Crystal & Space group & Case & measured & Functional & Remark & Result \\
\hline
PrRu2B(101) surface & Pnma, orthorhombic & - & - & RPBE & on (101), next to Pr and Ru & RPBE activation energy for N2* dissociation 1.50 eV; DFT-RPBE energy of side-by-side N2 dissociation products -1.64 eV; RPBE energy of the N2 dissociation transition state relative to the gas-phase molecule and clean surface -0.205 eV \\
Hf5NiSn3(10-10) surface & P6_3/mcm, hexagonal & - & - & r²SCAN & on (10−10), with the saddle 0.53 eV below the gas & Ea(H2O(g) dissociative adsorption, r2SCAN) 0.00 eV \\
corundum-type Tl2O3(0001) surface & - & - & - & r²SCAN & - & WF 6.4 eV \\
normal spinel Mg2TiO4 & - & no spin & Mg2TiO4 (Fd-3m): formation enthalpy = -2165 kJ/mol (298 K) & r²SCAN & - & formation energy from the elements -3.2 eV atom⁻¹ \\
LuAg16Al8B7S32 & I-4, tetragonal & - & - & B3LYP & - & magnetic moment 0.0 μ_B/atom \\
Ge3VS8F48 & P-1, triclinic & - & - & r2SCAN+rVV10 & - & formation energy from the elements -2.1 eV atom⁻¹ \\
LaPt2Al2 & P4/nmm & - & - & PBEsol & - & magnetic moment 0.0 μ_B/atom \\
spinel MgGa2O4 & - & - & - & TASK & - & theoretical difference between the minimum direct gap and the fundamental gap with the TASK functional 0.00 eV \\
Ni5Pt2(31-1) surface & C2/m, monoclinic & sites: 1 & - & RPA, on RPBE's structures & - & ΔE_H* (RPA) -0.38 eV \\
TiVC2 & C2/m & (101) surface & - & r²SCAN & - & surface energy per unit area 1.5 J/m^2 \\
TaNb2AlB8 & P6/mmm, hexagonal & - & - & r²SCAN & - & ρ_calc 7.34 g/cm^3; energy relative to the most stable decomposition products 54 meV/atom; E_coh 6.70 eV atom⁻¹; DOS at the Fermi level 0.26 per eV per atom \\
V5Mo4Al & P4/mmm, tetragonal & - & - & r²SCAN & 58% if the elements aren't told apart & Wulff area fraction of the main facet family 30 % \\